Crystal  Theory  Ir-N distance (new bond in the first product) [Å]  Ir-N Mayer bond order (new bond in the first product)  Hirshfeld charge on the Ir in the first product [e]  H-Cl distance (new bond in the second product) [Å]  H-Cl Mayer bond order (new bond in the second product)
the gas-phase protolysis IrCl3 + HN(CH3)2 → Ir(N(CH3)2)Cl2 + HCl  ωB97X-D3(BJ)  1.78  1.46  0.15  1.28  0.99